Copper-site platinum in MgHfCu4 in F-43m (substitution level 1/16) was studied in SevenNet-l3i5 (machine-learned potential), where its substitution energy equals -1.52 eV. Se substituting for As in BeGeAs2 in I-42d (1 in 20) was studied in PET-MAD-S 1.6 (machine-learned potential), where its substitution energy equals 0.04 eV. Boron-site platinum in CuBS2 in I-42d (substitution level 1/8) was studied in PBEsol, where its substitution energy equals 1.95 eV. Within MS0, zinc-site gallium (site 2 of 4) in Hg2Zn2S3Te in Pm (substitution level 1/8) (remark: doubtful: it includes the strain energy of another functional's geometry) is found to have a substitution energy of 0.84 eV. Within PET-OMat-S+D3(BJ) (machine-learned potential), gallium-site beryllium in InGa2As2Sb in I-4m2 (substitution level 1/10) is found to have a substitution energy of 0.52 eV. As substituting for Sb in Cu5Sb in C2/m (1 in 6) was studied in HSE06 (remark: doubtful: it includes the strain energy of another functional's geometry), where its substitution energy equals -0.03 eV. Within r2SCAN, phosphorus-site bromine in wurtzite GaP in P63mc (substitution level 1/18) is found to have a substitution energy of 2.62 eV. Au substituting for Mg in MgO in Fm-3m (1 in 16) was studied in optB88-vdW (remark: doubtful: it includes the strain energy of another functional's geometry), where its substitution energy equals 8.05 eV. Within MS-B86bl, tellurium-site selenium (next to 3 Cd and 1 Hg) in MgCd2Hg4Te7 in Cm (substitution level 1/21) (remark: doubtful: it includes the strain energy of another functional's geometry) is found to have a substitution energy of -0.10 eV. Within SOGGA, tantalum-site tungsten in Bi3TaO7 in C2221 (substitution level 1/4) (remark: doubtful: it includes the strain energy of another functional's geometry) is found to have a substitution energy of 3.45 eV. Within PBEsol, oxygen-site sulfur (2-fold site) in In2Ti2O7 in C2/m (substitution level 1/21) is found to have a substitution energy of 3.80 eV. Si substituting for As in UAsSb in P4/nmm (1 in 8) was studied in SevenNet-l3i5 (machine-learned potential), where its substitution energy equals 1.42 eV. Mercury-site platinum in stannite Cu2HgGeS4 in I-42m (substitution level 1/4) was studied in BEEF-vdW, where its substitution energy equals 0.57 eV. Within LDA, Si substituting for Sb (site 3 of 3) in Ga6AlAs4Sb3 in Cm (1 in 9) (remark: doubtful: it includes the strain energy of another functional's geometry) is found to have a substitution energy of 0.51 eV. Within SOGGA11, platinum-site palladium in LiLaPtSn in F-43m (substitution level 1/8) (remark: doubtful: the cell isn't fully relaxed) is found to have a substitution energy of 0.40 eV. Within PBEsol, As substituting for Sn in SnSb2Te4 in R-3m (1 in 4) (remark: doubtful: it includes the strain energy of another functional's geometry) is found to have a substitution energy of 1.16 eV. Within HSE06, gold-site zinc in B11 TiAu in P4/nmm (substitution level 1/16) is found to have a substitution energy of 0.34 eV. Within rev-vdW-DF2, niobium-site titanium in Nb2Ge in I4/mcm (substitution level 1/16) (remark: doubtful: it includes the strain energy of another functional's geometry) is found to have a substitution energy of -0.42 eV. In substituting for Cd in Rb2CaCdF6 in Fm-3m (1 in 4) was studied in r2SCAN, where its substitution energy equals 1.14 eV. Germanium-site chlorine in Ge2As2Te5 in P-3m1 (substitution level 1/8) was studied in HSE06 (remark: doubtful: it includes the strain energy of another functional's geometry), where its substitution energy equals 0.58 eV. Indium-site tin in Pd3Cu3In2 in Pmmm (substitution level 1/8) was studied in r2SCAN, where its substitution energy equals 0.30 eV. Within rVV10, tin-site indium (site 4 of 5) in Sn5S4Se6 in P3m1 (substitution level 1/15) is found to have a substitution energy of 0.36 eV. C substituting for P in Ni2PO5 in Fddd (1 in 4) was studied in PBEsol, where its substitution energy equals 5.12 eV. Within LAK, bismuth-site cadmium (site 2 of 2) in Bi2O2ClBr in P4mm (substitution level 1/8) (remark: doubtful: it includes the strain energy of another functional's geometry) is found to have a substitution energy of 1.72 eV.